Crystal; Symmetry; Case; Theory; Highest spin magnetic moment among all atomic sites [Bohr magnetons]; Poisson's ratio from the Hill-averaged bulk and shear moduli; Aggregate compressional wave velocity VP [km s⁻¹]; Transverse elastic wave velocity in the polycrystal [km s⁻¹]; Debye characteristic temperature from elastic data [K]
HfNi2; Fd-3m; on the lattice of YNi2; DFT-PBEsol; 0.000; 0.288; 4.242; 2.313; 313.5